At the PBEsol level, the band of the skeletal bend at N bonded to two C and two Mo (the higher in wavenumber of 2 such; one mode per cell) at the reacting site after the step NMe2* → MeN=CH2* + H* (earlier: NMe2 is adsorbed alone) on pristine Mo(110) (1.1 nm² cell) (remark: such values missed their lab check in r2SCAN+rVV10; the product may have lower forms) shows a harmonic wavenumber of 519 cm-1.
At the RPBE level, the H_i–Nb_W center in 2H-tungsten diselenide (2H polytype, at the measured lattice, charge 0, C2v symmetry, local vibrational mode: the highest of 4) shows a harmonic wavenumber of 1392 cm-1.